Calculated properties

When a surface Rh atom (bonded to 9 Rh, and to Se of the adsorbate; 0.1 Å above the adsorbate-free surface's top heavy atom) beside reacted H2Se (split into Se (on Rh) and 2 × H (on Rh)) on clean (111) surface of rhodium (coverage 1.01 × 10¹⁴ cm⁻²) is calculated with r2SCAN ΔSCF on r2SCAN+rVV10 geometries (remark: its lab check passed, but had no case like this; other products may be lower), the core-level Rh 3d5/2 binding energy (from the Fermi level, calibrated to one measured line) is 307.09 eV, the core-level Rh 3d5/2 binding-energy shift (relative to the substrate's own line) is -0.13 eV, the initial-state part of the Rh 3d5/2 shift (relative to the substrate's own line) is -0.28 eV and the final-state (screening) part of the Rh 3d5/2 shift (relative to the substrate's own line) is 0.15 eV.